{"formula": "Al2As4Ca3", "sg": "C2/c, monoclinic", "case": "+1.2% biaxial strain parallel to (010)", "xc": "HSE", "longest distance from Ca to its first shell of neighbours [Å]": 3.784, "strain normal to the (010) plane [%]": -0.550}
{"formula": "CaClI", "sg": "C2/m, monoclinic", "case": "-1.5% uniaxial deformation along [001]", "xc": "HSE06+D3", "longest distance from Ca to its first shell of neighbours [Å]": 2.755, "mean transverse strain [%]": 0.319}